Calculated properties

compound, space group, system, functional, remark, result
interstitial H in amorphous In-Ga-Zn oxide (In:Ga:Zn = 3:1:1), -, mean over samples, HISS + transition-state theory with r2SCAN prefactors, "a learned potential made the glass; the activation energy is too high, to judge by measurements", "log10(D [cm²/s]) (q = +1, T = 100 °C) -19.3; log10(D [cm²/s]) (q = +1, T = 200 °C) -15.4; log10(D [cm²/s]) (q = +1, T = 300 °C) -12.9; log10(D [cm²/s]) (q = +1, T = 400 °C) -11.2"
Ti3AlC(001)/a-HfO2/Ti3AlC(001) MIM structure, -, O atom (bonded to 3 Hf at 2.06 to 2.07 Å; 2.4 Å from the defect's centre; 3.9 Å into the amorphous HfO2 from the electrode's outer plane) at an O vacancy (1.8 Å into the amorphous HfO2 from the electrode's outer plane) in a stack, LAK ΔSCF on r2SCAN geometries, atoms' shifts narrowly missed their lab check; one small model of the interface; the stack's own moments are left out; the shift's zero is unsure by a few tenths of an eV, O 1s binding energy shift with respect to the average in defect-free amorphous HfO2 at 3–5.5 Å from the metal -0.57 eV
perovskite-phase CaTiO3, -, "(110) film clamped to the lattice of SrRuO3, space group Pna21, pseudocubic axes a ≤ b", LDA, "not checked against measurements; the cell is polar, so this may be a frozen ferroelectric's response", polarization P from ionic displacements and formal charges 14.7 μC/cm²
low quartz (SiO2), -, "Li-C pair (Li_i–C_Si), charge -1, atom: O with 1 C at 1.36 Å and 1 Si at 1.64 Å, 1.4 Å from the defect", HSE06 ΔSCF on r2SCAN geometries, such values missed their lab check, O 1s core-level shift relative to the perfect crystal -0.67 eV
bare a-InGaZnO4 surface, -, "Cl atom (bonded to B, and to Ga of the surface) of intact adsorbed BCl3, at a coverage of 0.86/nm²", PBEsol ΔSCF on r2SCAN+rVV10 geometries, "not checked against measurements; one small patch, and a learned potential made the glass; partly dissociated, with a bond stretched by over 18%; at best metastable, as a reacted form is lower", chemical shift ΔEb of the chlorine 2p3/2 binding energy relative to chlorine bonded to boron in BCl3 vapour -1.69 eV
NH3 adsorbed on the Rh(111) surface precovered with 9.9 × 10^14 O atoms/cm², -, supercell area of 1.01 nm², r2SCAN+rVV10//rev-vdW-DF2, "the same calculation in rev-vdW-DF2 missed its lab check on clean surfaces; the layer rearranges into a higher form than its reference, and a lower one may exist; the search may have missed a lower arrangement of the layer; the slab's lower magnetic state isn't used", "surface binding energy of the adsorbate, Eb (negative if bound) -1.38 eV; ΔΔE_ads vs. clean surface (positive = weaker binding) -0.13 eV"
single Li atom adsorbed on a free-standing 1H-MoS2 monolayer containing one substitutional Re at one Mo site, -, -, HSE06+rVV10 on r2SCAN+rVV10 geometries, not checked against measurements, "permeation barrier across the sheet, referenced to the landing site 3.00 eV"
antiparallel bilayer of BN in Ab Ba stacking, -, "stacking listed bottom to top, anions in uppercase", HSE06 on r2SCAN+rVV10 geometries, not checked against measurements; the conduction edge is a shallow state that may depend on the vacuum's width, calculated band gap Eg 5.80 eV
WCl5 on clean CoSi2(111) with a Si-Co-Si trilayer termination, -, "non-dissociative adsorption, θ = 0.91 nm⁻²", rev-vdW-DF2, "not checked against measurements; at best metastable, as a reacted form is lower in r2SCAN+rVV10", "adsorption energy, negative when adsorption is favourable -2.05 eV"
acetylacetonate (acac) adlayer on Ru(10-11), -, "0.93 nm² cell, acac: acetylacetonate", r2SCAN+rVV10//rev-vdW-DF2, "not checked against measurements; at best metastable in rev-vdW-DF2; a forced packing, past saturation", "ΔEf per adsorbate at θ = 5.4 nm⁻² (ref. CH4(g), H2O(g), H2(g)) 5.68 eV"
clean (110) surface of tungsten, -, "surface W atom (bonded to 10 W, and to N of the adsorbate; level with the adsorbate-free surface's top heavy atom; one of 4 alike) beside adsorbed atomic N, at a coverage of 0.88/nm²", r2SCAN ΔSCF on r2SCAN+rVV10 geometries, "its lab check passed, but had no case like this", tungsten 4f7/2 electron binding energy below the Fermi level after calibration against a single experimental peak 31.41 eV; W 4f7/2 binding energy shift relative to the substrate peak 0.02 eV; initial-state W 4f7/2 chemical shift referenced to the substrate signal 0.08 eV; final-state term of ΔEB(W 4f7/2) relative to the substrate peak -0.06 eV
β-Ga2O3, C2/m, "interstitial Cr, in the growth that favours it most, with chemical potentials relative to the elements of -1.09 eV for Cr", r2SCAN with HSE06 band edges, a lower state may be missing; an unsure finite-size correction; not checked against measurements, formation energy in the +6 charge state with the Fermi level at the valence band maximum -6.41 eV; formation energy in the +5 charge state with the Fermi level at the valence band maximum -6.48 eV; formation energy in the +4 charge state with the Fermi level at the valence band maximum -7.13 eV; formation energy in the +3 charge state with the Fermi level at the valence band maximum -5.92 eV; formation energy for EF in the middle of the band gap 0.37 eV
OH-terminated amorphous TiO2 (4.1 OH nm⁻²), -, "TiCl4 adsorbed on a full inhibitor layer of butanethiol (bound by BuSH + OH* → C4H9S* + H2O; 2.7 per nm²), less one molecule per cell,, cell footprint 1.46 nm², gas pressure set to 10 Pa", transition-state theory on rev-vdW-DF2//r2SCAN+rVV10, not checked against measurements; one patch of a glass that a learned potential made; with estimated vibrations, "base-10 logarithm of the equilibrium fractional coverage of the intact adsorbate at 250 °C, without reactions -0.8"
reaction Cu(hfac)(vtms)* → Cu(vtms)* + hfac* on Al-terminated θ-CuAl2(001), -, "hfac: hexafluoroacetylacetonate, vtms: vinyltrimethylsilane, SiC5H12", harmonic transition-state theory on RPBE//rev-vdW-DF2, "the surface itself rearranges; the barrier may be too low, as DFT didn't follow the whole path; it probably has a faster way to split", "log₁₀(k_−1/s⁻¹), reverse step, per site with θ = 1 for each reacting adsorbate, T = 300 °C 3.3"
MoCl5 + SH dissociation channel of the isolated MoCl5(SH) molecule, -, -, PBE0-D3(BJ)//ωB97X-D3(BJ), not checked against measurements, "bond strength (BDE, 0 K) 0.75 eV"
the reaction Mo(CH2CHCH2)Cp(CO)2* → MoCp(CO)2* + CH2CHCH2* on Mo(321), -, -, rev-vdW-DF2, "this method missed its lab check; the barrier may be far too high, as the path may not begin at the reactant's lowest pose; no saddle was found on the path", "energy barrier of the proposed pathway from the adsorbed reactant 1.00 eV; top of the proposed energy profile, with the gas-phase reactant as the zero of energy -4.69 eV"